Simulation summary

Calculations on Li2SiF6 in Immm with r2SCAN yield an ε_inf of 1.69.

Calculations on CaPbF4 in Fd-3m with HSE06 yield an ε_inf of 2.59, a lowest zone-centre optical mode frequency of 44 1/cm and a highest Γ-point phonon frequency including LO–TO splitting of 396 1/cm.

Calculations on AgSbS2 in R-3m with r2SCAN yield an ε_inf of 18.50.

With r2SCAN, we obtain for LiGeBr3 in Pnma an ε_inf of 4.42.

Calculations on NaAgI2 in Pmn2_1 with r2SCAN yield an ε_inf of 3.39, a lowest zone-centre optical mode frequency of 16 1/cm, a highest Γ-point phonon frequency including LO–TO splitting of 182 1/cm and a mean polar phonon frequency of 91 1/cm.

Calculations on NaGe3P3 in Pmc21 with r2SCAN yield an ε_inf of 8.62.

Calculations on AgScS2 in Fd-3m with r2SCAN yield an ε_inf of 8.16.

With r2SCAN, we obtain for NaLiY2F8 in Cmcm an ε_inf of 2.22.